Simulation summary

[r²SCAN] Mg5Au6Ga [C2/m, No. 12], neutral magnesium antisite on the gold site (MgAu) (next to 6 Au, 1 Ga and 7 Mg), 24-atom cell: mean outward shift of the defect site's first shell of neighbours = -0.004 Å, largest shift of a host atom = 0.300 Å
[BEEF-vdW] B2 CoGa [Pm-3m, No. 221], arsenic dopant on a gallium site (AsGa), 1 in 16 (remark: doubtful: it includes the strain energy of another functional's geometry): substitution energy = 0.98 eV